First-principles data

La3Mg7Ge4 (C2/m)
functional: r²SCAN
C11: 125 GPa
C12: 30.8 GPa
C13: 23.1 GPa
C22: 115 GPa
C23: 41.6 GPa
C33: 89.4 GPa

hafnium nickel silicide HfNi₆Si₄ (#187)
functional: r²SCAN
calculated band gap with SOC: 0.00 eV

LiPd6Si4 (P-6m2)
functional: r²SCAN
mean imaginary dielectric constant ε₂ due to interband transitions at wavelengths of 800 to 2500 nm: 38

gadolinium scandium oxide Gd₃ScO₆ (#148)
functional: r²SCAN
Gd 5d electron count per atom (filled states): 1.2
centre of gravity of the occupied Gd 5d states with respect to the top of the valence band: -2.03 eV
Gd 4f electron count per atom (filled states): 7.1
centre of gravity of the occupied Gd 4f states with respect to the top of the valence band: -1.83 eV
Sc 3d electron count per atom (filled states): 1.2
centre of gravity of the occupied Sc 3d states with respect to the top of the valence band: -2.05 eV